First-principles data

monoclinic In3Lu3SeTe5 [Cm] was studied in DFT-HSE06, where its mean distance from Se to its 3 nearest neighbours equals 2.794 Å and its mean distance from Te to its 3 nearest neighbours equals 3.052 Å.
In6Ga2Te3Se3S2 [Cm] was studied in rev-vdW-DF2, where its mean distance from Se to its 3 nearest neighbours equals 2.624 Å and its mean distance from Te to its 3 nearest neighbours equals 2.784 Å.
Within r2SCAN+D3(BJ), monoclinic Mo2S3Se3Ta [Cm] is found to have a mean distance from Se to its 3 nearest neighbours of 2.548 Å and a mean distance from S to its 3 nearest neighbours of 2.418 Å.
monoclinic Pt2SSe3SnTe2 [Cm] was studied in r2SCAN+D3(BJ), where its mean distance from Se to its 3 nearest neighbours equals 2.619 Å and its mean distance from Te to its 3 nearest neighbours equals 2.723 Å.